DFT results

Formula & Symmetry & System & Functional & Remark & Result \\
\hline
Si-terminated fluorite CoSi$_2$(111)/F/Si-terminated fluorite CoSi$_2$(111) junction with 3.3 F atoms/nm² & - & sequence from the lowest layer up, close-packed rows parallel, top and bottom leads aligned & r2SCAN + Landauer transport & this method missed its lab check on sharp joins of pure metals; an idealized interface; may not be converged & specific resistance 1.26 fΩ m²; electron reflection coefficient R (mean) 51.1 %; conductance per area from the Landauer formula 0.4051 ×10¹⁵ S/m² \\
oxygen vacancy in amorphous In–Ga–Zn–O (In:Ga:Zn = 4:2:3) & - & mean value for 4 oxygen sites, each adjacent to 1 indium, 1 gallium and 1 zinc atoms & hybrid DFT (HSE06) & a learned potential made the glass; not checked against measurements & minimum one-hop energy barrier for vacancy migration, charge +2 0.61 eV \\
the gas-phase ligand exchange ScBr3 + AlH3 → ScHBr2 + AlH2Br & - & - & CCSD(T)//ωB97X-D3(BJ) & not checked against measurements & ΔH of reaction at 298 K 64.8 kJ mol⁻¹ \\
reaction Al(N(CH3)2)(CH3)* → Al(CH3)* + N(CH3)2* on W(110) & - & - & harmonic transition-state theory on r2SCAN+rVV10//rev-vdW-DF2 & the same calculation in rev-vdW-DF2 missed its lab check on barriers & log10 k$_{fwd}$ (s⁻¹) at 200 °C 9.3; log10 k$_{fwd}$ (s⁻¹) at 300 °C 9.9; log10 k$_{fwd}$ (s⁻¹) at 400 °C 10.3; log10 of the reverse rate constant in s⁻¹ at 300 °C, per site at unit coverages 6.9 \\
a-In–Ga–Zn–O with cation ratio In:Ga:Zn = 1:3:2 & - & Zn atom (neighbours O at 1.95, 1.97, 1.99 and 2.16 Å; H at 1.75 Å; nearest metal Ga at 2.85 Å; 1.75 Å from the defect) at interstitial H (charge 0; as H on metal; nearest metals Zn at 1.7 Å, Ga at 2.8 Å, Ga at 2.8 Å, Zn at 3.0 Å and Zn at 3.1 Å) & DFT (r2SCAN) & a learned potential made the glass; the structure isn't a minimum in HSE06; the isotropic part lacks core polarization; this form is never the stable one in HSE06 & ⁶⁷Zn Fermi contact coupling constant -48.5 MHz; principal value of A(⁶⁷Zn) with the smallest magnitude -32.1 MHz; intermediate-magnitude principal value of the ⁶⁷Zn hyperfine tensor -44.9 MHz; principal ⁶⁷Zn hyperfine coupling constant of largest magnitude -68.4 MHz \\
Mo & Im-3m & P on Mo's site & DFT (r2SCAN) & the same calculation in PBEsol missed its lab check & principal value of the isotropic elastic dipole tensor, P (positive = expansive) -7.7 eV \\
amorphous Ga-Zn oxide (Ga:Zn = 5:1) & - & Ga atom (with a share of the trapped electrons; neighbours O at 1.91, 1.96 and 1.99 Å; nearest metal Ga at 2.80 Å; 1.75 Å from the defect) at an O vacancy (charge 0; the missing O was bonded to 2 Ga and 2 Zn; nearest metals Ga at 1.5 Å, Ga at 1.7 Å, Zn at 2.5 Å, Zn at 2.6 Å and Ga at 3.3 Å) & HSE06 ΔSCF on r2SCAN geometries & not checked against measurements; a learned potential made the glass & Ga 2p core-level shift (CLS) from the mean Ga binding energy in the pristine film 0.06 eV \\
a-InGaO (In:Ga = 1:1) & - & In atom (bonded to 5 O; 3.86 Å from the defect) at interstitial H (charge -1; as a hydroxyl; nearest metals Ga at 2.5 Å, In at 2.6 Å, Ga at 2.8 Å, In at 3.2 Å and In at 3.3 Å) & DFT (r2SCAN) & such values missed their lab check, which had only other elements; a learned potential made the glass; metals trap two of the electrons, and in HSE06 such forms are almost never as stable as charge +1 & QCC C_Q for In-115 285 MHz; asymmetry parameter of the nuclear quadrupole interaction 0.70 \\
Si–N bond cleavage by aqueous HF$_2$⁻ in the silicon nitride cluster model Si(NHSiH$_3$)$_2$(NH$_2$)-NHSiH$_3$ & - & 3 additional explicit water molecules, 1 M etchant, associative mechanism & r2SCAN-D4/SMD//B3LYP-D4 & this method missed its lab check; probably overstates the barrier, as another protonated group would leave first; ωB97M-V's Si-N barriers are far below those from measured etch rates & Gibbs energy of activation at 25 °C taken as the largest increase from the reactants or any preceding minimum 70.1 kJ mol⁻¹; lg(k/s⁻¹) per bond from Eyring theory at 25 °C and c(etchant) = 1 mol/L 0.5 \\
wurtzite-structure GaN containing 16.7 at.% zinc and 16.7 at.% germanium relative to total cations & - & zero stress, one Ga$_{32}$Zn$_8$Ge$_8$N$_{48}$ special quasirandom structure (SQS) & r2SCAN+rVV10 & not checked against measurements & k_t² 1.3 % \\
the reaction NH3* → NH2* + H* on Rh(111) precovered with 7.9 NH per nm² & - & 1.01 nm² cell & optB88-vdW//rev-vdW-DF2 & the same calculation in rev-vdW-DF2 missed its lab check on clean surfaces' barriers; the layer rearranges into a higher form than its reference, and a lower one may exist; it binds differently on the clean surface & transition-state destabilization relative to the clean surface, both energies referenced to the gas (positive = less stable) 0.68 eV \\
clean anatase TiO$_2$(101) surface & - & ordered monolayer of the thiol C4H10S (R-SH → RS* + H*, R = butyl, H* on a surface anion), coverage 3.45 molecules nm⁻², 2 per surface cell & rev-vdW-DF2 & this kind of calculation missed its lab check; such tilts were far too large; protons moved, so the layer isn't quite the equation's product & mean θ$_{tilt}$ (tail axis to surface normal) 56 deg \\
the gas-phase dissociative electron attachment e⁻ + SiMe2(vinyl) → SiMe2 + C2H3⁻ & - & - & PBE0-D3(BJ)//ωB97X-D3(BJ) & not checked against measurements & 0 K thermochemical threshold energy 2.74 eV \\
a-GaZnO (Ga:Zn = 1:2) & - & H atom (neighbours Ga at 1.68 Å (which has 4 O), Zn at 1.71 Å (3 O); nearest O at 2.45 and 2.68 Å) at an O vacancy holding one H (charge +1; as H on metal; the missing O was bonded to 1 Ga and 3 Zn; nearest metals Ga at 1.8 Å, Zn at 1.9 Å, Zn at 2.4 Å, Zn at 3.0 Å and Zn at 3.2 Å) & HSE06 on r2SCAN geometries & such values missed their lab check, which had only other elements; a learned potential made the glass & NQCC C_Q for ²H 0.077 MHz; asymmetry parameter of the nuclear quadrupole interaction 0.27 \\
first activated complex in the rupture of the Si-O bond of the SiO$_2$ model cluster Si(OH)$_3$-OSi(OH)$_3$ by the F⁻ anion in aqueous medium & - & no further explicit waters, etchant at 1 mol/L, associative path; at this point: Si-F forms & B3LYP-D4/C-PCM & - & Si–O(leaving group) distance 1.650 Å; absolute value of the imaginary frequency 189 cm-1; incipient Si–F bond length 2.158 Å; ∠(forming bond, bond to LG) 86 deg \\
amorphous HfO2 with 6.7 OH per nm² & - & O atom (bonded to N) of intact adsorbed N2O, coverage 0.84 per nm² & r2SCAN ΔSCF on r2SCAN+rVV10 geometries & not checked against measurements; one small patch, and a learned potential made the glass & initial-state part of BE(O 1s) − BE(1s of N-bonded O in N$_2$O gas) 0.28 eV \\
interstitial oxygen in amorphous InGaZnO$_4$ & - & charge 0, as a peroxide ion, with O bonded to In at 2.24 Å, In at 2.25 Å, In at 2.30 Å, and O bonded to Ga at 2.09 Å, Ga at 2.32 Å & DFT (r2SCAN) & a learned potential made the glass & O–O bond distance 1.495 Å; highest local vibrational mode frequency of the defect (harmonic, frozen host) 825 cm-1; average Bader charge of those O atoms -0.71 e \\
amorphous HfO$_2$ film with TiN(001) top and bottom electrodes and 5.2 × 10¹⁴ cm⁻² of extra oxygen & - & Ti atom (bonded to 5 N at 2.04 to 2.13 Å and 1 O at 2.20 Å; bonded to the added O; 2.2 Å into the electrode from the electrode's outer plane) at interstitial O (2.3 Å into the electrode from the electrode's outer plane) in a stack & PBEsol ΔSCF on r2SCAN geometries & atoms' shifts narrowly missed their lab check; one small model of the interface; the stack has a lower, rebuilt form; includes a wider rearrangement of the stack & Ti 2p3/2 CEBE (zero at E$_F$, scale calibrated to one measured line) 455.78 eV; Ti 2p BE shift vs. the mean BE inside the defect-free electrode 0.28 eV; initial-state contribution to the Ti 2p core-level shift relative to the mean line position inside the electrode without the defect 0.32 eV; Ti 2p CLS, final-state part (ref. electrode interior mean, no defect) -0.04 eV \\
BeSe & F$\bar{4}$3m & slip by 1/2[1$\bar{1}$0] on the (111) plane, on the shuffle plane & PBEsol on r2SCAN geometries & not checked against measurements & unstable stacking energy, atoms relaxed laterally as well as along the fault normal 1213 mJ/m² \\
Pb-substituted Pbca Hf$_{0.5}$Zr$_{0.5}$O$_2$ (antipolar orthorhombic), Pb/(all cations) = 6.25%, compensating O vacancy site fraction = 3.12% & - & zero stress, one Hf$_{15}$Zr$_{15}$Pb$_2$O$_{62}$ special quasirandom structure (SQS) & DFT (LDA) & not checked against measurements & E − E_Pca2_1 -17.0 meV per formula unit \\
a-InGaO (In:Ga = 1:5) & - & Ga atom (bonded to 4 O; 2.51 Å from the defect) at interstitial H (charge +1; as a hydroxyl; nearest metals Ga at 2.3 Å, Ga at 2.4 Å, Ga at 2.5 Å, Ga at 2.8 Å and Ga at 3.4 Å) & DFT (r2SCAN) & such values missed their lab check; a learned potential made the glass; includes a lasting rearrangement of the glass; the sign means little, as η is near 1 & ⁷¹Ga quadrupole coupling constant (C_Q) -14.1 MHz; asymmetry parameter of the nuclear quadrupole interaction 0.90 \\
BN & F$\bar{4}$3m & pair made of C substituting for B and interstitial H, charge 0, atom: N with 1 H at 1.27 Å and 3 B at 1.47 Å, 1.3 Å from the defect & r2SCAN ΔSCF & such values missed their lab check & N 1s XPS chemical shift relative to the defect-free host -2.26 eV; N 1s BE shift due to initial-state effects, relative to the perfect lattice -2.35 eV; core-hole screening component of the nitrogen 1s XPS chemical shift vs. the defect-free crystal 0.09 eV \\
NiSi & Pnma & MnP-type, b < a < c, (001)[010] shear, all other stress components relaxed & RPBE & not checked against measurements; not well converged with the k-mesh, so an early peak may not be real & engineering shear strain at peak shear stress 9.6 % \\
wurtzite ZnO & - & pair made of N substituting for O and interstitial Zn, charge +2, spin 1/2, about C1 symmetry, nucleus: Zn with 3 O at 1.88 to 2.04 Å, 1 N at 2.04 Å and 1 Zn at 2.51 Å, 2.04 Å from the atom with the most spin & r2SCAN on HSE06 geometries & the isotropic part lacks core polarization & isotropic part of the zinc-67 hyperfine coupling -17.8 MHz; ⁶⁷Zn anisotropic hyperfine constant b (A∥ = a + 2b) 2.28 MHz \\
pristine Cu(111) & - & ordered monolayer of C6H6O (R-OH → RO* + ½ H2, R = phenyl) & BEEF-vdW on rev-vdW-DF2 geometries & not checked against measurements; a small difference, which magnifies errors & reaction energy per additional molecule as coverage goes from 3.64 to 4.55 nm⁻² (negative if favourable) -0.7 eV; reaction energy per additional molecule as coverage goes from 4.55 to 5.21 nm⁻² (negative if favourable) 2.2 eV \\
Rh_2 on O-terminated TiN(111), O filling every site of the next N layer & - & most favorable adsorption geometry found, cluster unreacted with the surface & RPBE & the same calculation in r2SCAN+rVV10 missed its lab check; rests on an intact structure that is metastable against reacting with the surface; an idealized termination & binding energy per atom relative to isolated adatoms (positive = bound) 0.24 eV; energy cost of splitting off one atom as an isolated adatom 0.47 eV; energy per atom above the bulk-metal reference 3.15 eV; binding energy per atom relative to free atoms (positive = bound) 1.84 eV \\
Ru substitutional at the W site of freestanding single-layer 2H-WSe$_2$ & - & - & hybrid DFT (HSE06) & - & lowest-energy charge state for a mid-gap Fermi level 0.00 e; highest accessible stable charge state q 1 e; most negative thermodynamically stable charge -1 e \\
diamond cubic Si & Fd-3m & Zn on Si's site next to interstitial Cu, charge 0, spin 1/2, about Cs symmetry, nucleus: Cu with 1 Zn at 2.32 Å and 7 Si at 2.52 to 2.89 Å, part of the defect, 2.53 Å from the atom with the most spin & DD-PBE0 on HSE06 geometries & - & atomic spin population (Voronoi partitioning) 0.055 electrons \\
Ti5Si3 & P63/mcm & Ti vacancy, the 4d Ti site & r2SCAN + dilute-defect thermodynamics & not checked against measurements; its electronic state is unsure & E$_f$,eff (low T, stoichiometric composition) 2.71 eV \\
dissociative attachment process e + NbCl$_3$ → Cl⁻ + NbCl$_2$ in the gas phase & - & - & CCSD(T)//ωB97X-D3(BJ) & not checked against measurements & 0 K thermochemical threshold energy 0.73 eV \\
the reaction Ru(C2H5)* → Ru(CH3CH)* + H* on Ru(10-15) & - & - & r2SCAN+rVV10//rev-vdW-DF2 & the same calculation in rev-vdW-DF2 missed its lab check & E$_{TS}$ − E$_{IS}$, with the adsorbed reactant as initial state 0.41 eV \\
gas-phase dissociative ionization e⁻ + ZnEt2(NHMe2) → ZnEt2 + HNMe2⁺ + 2 e⁻ & - & - & PBE0-D3(BJ)//ωB97X-D3(BJ) & not checked against measurements & 0 K thermochemical threshold energy 8.47 eV \\